Calculated properties

[PW6B95-D3(BJ)//ωB97X-D3(BJ)] vapor-phase oxidative addition (OA) step Co(CO)₃ + Cl₂ → CoCl₂(CO)₃ (remark: the same calculation in ωB97M-V missed its lab check on transition metals' reaction enthalpies; the path may end in a higher isomer of the product): H(products) − H(reactants) at 298 K = -281.7 kJ/mol